DFT results

A neutral Mg vacancy (site 3 of 3) in Hg2 Mg3 Te6 Zn1 (P3m1) (36-site supercell) was studied in r2SCAN50 (remark: doubtful: the moment doesn't fit the electron count, so bands are partly filled on this k-mesh), where its theoretical widest gap near the Fermi level equals 1.253 eV, its theoretical gap between filled and empty levels equals 0.000 eV, its net spin moment of the cell equals 1 μB and its largest spin moment on one atom equals 0.595 μB.

An As atom occupying a Sc lattice site in C3 Sc4 (I$\bar{4}$3d) (1 in every 16 substituted) was studied in HSEsol, where its theoretical widest gap near the Fermi level equals 1.205 eV and its theoretical gap between filled and empty levels equals 1.205 eV.

Within BEEF-vdW, ordered Ga$_{0.2}$Al$_{0.8}$As$_{0.4}$Sb$_{0.6}$ (R3m) is found to have a theoretical widest gap near the Fermi level of 0.332 eV and a theoretical gap between filled and empty levels of 0.332 eV.

Within DD-RSH-CAM, Cd3 S1 Se2 (P3m1) is found to have a theoretical widest gap near the Fermi level of 1.653 eV and a theoretical gap between filled and empty levels of 1.653 eV.